Task: estimate the derived from the RPA on formation and cohesion (on PBEsol's orbitals) result for barium orthotitanate (Ba2TiO4) (C2/m).
Answer: E_form(RPA) normalised by the number of O atoms -5.60 eV

Task: estimate the derived from the RPA on formation and cohesion (on PBEsol's orbitals) result for strontium yttrium oxide (SrY2O4) (Cmcm).
Answer: E_form(RPA) normalised by the number of O atoms -6.30 eV

Q: What does derived from the RPA on formation and cohesion (on PBEsol's orbitals) give for CeTi2O6 (C2/c)?
A: The E_form(RPA) normalised by the number of O atoms is -4.91 eV.

Q: What does derived from the RPA on formation and cohesion (on PBEsol's orbitals) give for La2ScGaO6 (R-3)?
A: The E_form(RPA) normalised by the number of O atoms is -5.54 eV.

Q: What does derived from the RPA on formation and cohesion (on PBEsol's orbitals) give for lanthanum yttrium oxide (LaYO3) (Cm)?
A: The E_form(RPA) normalised by the number of O atoms is -6.14 eV.

Task: estimate the derived from the RPA on formation and cohesion (on PBEsol's orbitals) result for K2NiF4-type calcium orthogermanate.
Answer: E_form(RPA) normalised by the number of O atoms -4.70 eV

Task: estimate the derived from the RPA on formation and cohesion (on PBEsol's orbitals) result for antipolar orthorhombic zirconium oxide.
Answer: E_form(RPA) normalised by the number of O atoms -5.44 eV

Q: What does derived from the RPA on formation and cohesion (on PBEsol's orbitals) give for SrY2TiO6 (P21)?
A: The E_form(RPA) normalised by the number of O atoms is -5.89 eV.

Task: estimate the derived from the RPA on formation and cohesion (on PBEsol's orbitals) result for A-lanthanum(III) oxide.
Answer: E_form(RPA) normalised by the number of O atoms -5.93 eV

Q: What does derived from the RPA on formation and cohesion (on PBEsol's orbitals) give for strontium zirconium oxide (SrZrO3) (Pnma)?
A: The E_form(RPA) normalised by the number of O atoms is -5.89 eV.

Task: estimate the derived from the RPA on formation and cohesion (on PBEsol's orbitals) result for YScO3 (Pnma).
Answer: E_form(RPA) normalised by the number of O atoms -6.39 eV

Task: estimate the derived from the RPA on formation and cohesion (on PBEsol's orbitals) result for monoclinic AlNbO4 (C2/m).
Answer: E_form(RPA) normalised by the number of O atoms -4.47 eV